Calculated properties

## Zr₂Hf₅C₇ (I4/mmm), (001) plane strained biaxially by -2%
PBEsol results
strain component in the direction normal to (001): 0.807 %

## beta-Sn (I41/amd), +2% biaxial strain in the (001) plane
PBEsol results
strain component in the direction normal to (001): -1.265 %

## Na2Mn2AsSb (P4mm), -1.5% biaxial strain in the (001) plane
PBEsol results
strain component in the direction normal to (001): 1.143 %

## zircon (ZrSiO₄), (001) plane strained biaxially by +1.5%
PBEsol results
strain component in the direction normal to (001): -0.896 %